Crystal, Case, Functional, Bond length from Pb to the phosphoryl O of the ligand [Å], d_min(Pb–OH2) [Å], Longest Pb–O(aqua) distance [Å]
aqueous [Pb(HPO4)(H2O)4], "roughly square pyramidal, singlet, ligand bound by 1 phosphoryl O, protonated at phosphoryl O; ligand, in any protonation state: phosphate", B3LYP-D4/C-PCM with no outer waters, 2.325, 2.600, 2.744